Simulation summary

| Crystal | Symmetry | System | Theory | Remark | ¹³C hyperfine A-tensor eigenvalue closest to zero [MHz] | Intermediate-magnitude principal value of the ¹³C hyperfine tensor [MHz] | ¹³C hyperfine principal value A_zz (largest in magnitude) [MHz] | Core polarisation term of the ¹³C isotropic HFCC [MHz] |
|---|---|---|---|---|---|---|---|---|
| 3C-SiC | F-43m | vacancy of Si next to interstitial H, 3C polytype, charge 0, spin 3/2, about C3v symmetry, nucleus: C with 1 H at 1.10 Å and 3 Si at 1.87 Å, 3.34 Å from the atom with the most spin | HSE06 | a state with opposed spins is lower; not HSE06's ground state | 4.16 | 4.16 | 9.48 | -2.09 |